Calculated properties

Calculations on Zn₂Se₃O₈ in C2/c, monoclinic with r2SCAN yield an E above hull of 16 meV per atom, a crystal binding energy relative to isolated atoms of 3.63 eV per atom and a crystal density of 4.34 g/cc.

With r2SCAN, we obtain for Ca₃Rh₂Pt₂Ge₄ in Immm, orthorhombic an occupation n_4p per Ge atom of 3.1 and a normalized first moment of the occupied Ge 4p projected density of states about EF of -3.31 eV.

With HSE06, we obtain for CsKNa₂Te₂ in P4mm, tetragonal a computed electronic band gap of 2.74 eV.

With r2SCAN, we obtain for V₅Ge in Cmmm, orthorhombic an occupation n_3d per V atom of 4.0, a normalized first moment of the occupied V 3d projected density of states about EF of -1.46 eV, an occupation n_4s per Ge atom of 1.4, a normalized first moment of the occupied Ge 4s projected density of states about EF of -9.66 eV, an occupation n_4p per Ge atom of 3.3 and a normalized first moment of the occupied Ge 4p projected density of states about EF of -3.77 eV.

Calculations on YbPa₃O₈ in Pm3̄m, cubic with r2SCAN yield a magnetic moment per atom of 0.08 μ_B/atom.

Calculations on FrGdZnSe₃ in Cmcm, orthorhombic with r²SCAN+rVV10 yield a normalized first moment of the occupied Se 4p projected density of states about the VBM of -1.67 eV.

Calculations on Ta3H2 in C2/m with r2SCAN yield a mean imaginary dielectric constant ε₂ due to interband transitions at wavelengths of 800 to 2500 nm of 28.

With r²SCAN+rVV10 shifted to the HSE06 gap, we obtain for Tm₂SiI₂ in R3̄m, rhombohedral (remark: 4f levels left out) a computed energy difference ΔE (absorption onset minus band gap) of 0.51 eV, a direct optical absorption onset E_onset at 10 μm⁻¹ of 0.94 eV, a direct-transition absorption coefficient α(589 nm) of 37 per μm and an ideal solar conversion efficiency of a 0.5 micron thick PV cell without phonon-assisted absorption of 7.3 %.

Calculations on La₃IrAu in P1̄, triclinic with r2SCAN yield an occupation n_5d per Au atom of 9.6 and a normalized first moment of the occupied Au 5d projected density of states about EF of -4.87 eV.

Calculations on CsCrSe₃ in P1̄, triclinic with r²SCAN+rVV10 shifted to the HSE06 gap yield a n∞ of 2.94, an optical permittivity ε_opt of 8.63, a refractive index at 589 nm of 2.64, a zero-frequency electronic birefringence Δn(0) of 0.678, a refractive-index anisotropy at 589 nm of 0.962 and a direct optical absorption onset E_onset at 1 μm⁻¹ of 0.88 eV.

With HSE06, we obtain for Co3MnO8 in P63mc a computed minimum direct band gap of 2.51 eV.

Calculations on Ti₂RuPd in P4/mmm, tetragonal with r2SCAN yield a Ti 3d partial density of states at the Fermi level per eV per Ti atom of 1.30, a Ru 4d partial density of states at the Fermi level per eV per Ru atom of 0.38 and a Pd 4d partial density of states at the Fermi level per eV per Pd atom of 0.46.

With r²SCAN+U, we obtain for Rb₂ScPu₃O₁₂ in C2/m, monoclinic an enthalpy of formation of -2.62 eV per atom.

Calculations on Hf₂MoFe₅B₂ in P4/mbm, tetragonal with r2SCAN yield an occupation n_5d per Hf atom of 3.1, a normalized first moment of the occupied Hf 5d projected density of states about EF of -2.76 eV, an occupation n_4d per Mo atom of 5.2, a normalized first moment of the occupied Mo 4d projected density of states about EF of -3.07 eV, an occupation n_3d per Fe atom of 6.9 and a normalized first moment of the occupied Fe 3d projected density of states about EF of -1.94 eV.

Calculations on Li₃AgHg in C2/c, monoclinic with r2SCAN yield an avg. Bader charge (Li) of 0.85 e, an avg. Bader charge (Ag) of -1.16 e and an avg. Bader charge (Hg) of -1.39 e.

With r2SCAN, we obtain for Pr7Ni3 in P63mc a (ρλ)_max (worst transport axis) of 34.3 ×10⁻¹⁶ Ω m².